Calculated properties

CH3CH2OH* → CH3CHOH* + H* on Mo(110) by RPBE//rev-vdW-DF2 (remark: not checked against measurements) → reaction energy with each species adsorbed separately -0.23 eV
the reaction Al(Me-amd)(CH3)2* → Al(Me-amd)(CH3)* + CH3* on Ru(10-11), Me-amd: N,N'-dimethylacetamidinate by RPBE//rev-vdW-DF2 (remark: this method puts whole depositions too far uphill) → reaction energy with each species adsorbed separately -0.97 eV